amorphous SiO2 (1.4 free OH per nm²), ligand transfer O* + GeF4 → O-GeF3* + F*, which hands F to a top Si atom (originally bonded to 4 O), cell area 1.45 nm²
functional: transition-state theory on rev-vdW-DF2//r2SCAN+rVV10
remark: not checked against measurements; a higher saddle may lie on the way; one patch of a glass that a learned potential made; the saddle covers only a later part of the step; the site is in a strained three-membered ring; the surface is metastable, as it has a lower form
log10 of the rate of crossing the barrier in s⁻¹ (from the gas at 1 Torr, per free site, 150 °C): -1.4
log10 of the rate of crossing the barrier in s⁻¹ (from the gas at 1 Torr, per free site, 250 °C): -1.0
log10 of the rate of crossing the barrier in s⁻¹ (from the gas at 1 Torr, per free site, 350 °C): -0.7
log10 of the rate constant of crossing the barrier in s⁻¹ (from the adsorbed state, 150 °C): 6.3
log10 of the rate constant of crossing the barrier in s⁻¹ (from the adsorbed state, 250 °C): 7.5
log10 of the rate constant of crossing the barrier in s⁻¹ (from the adsorbed state, 350 °C): 8.2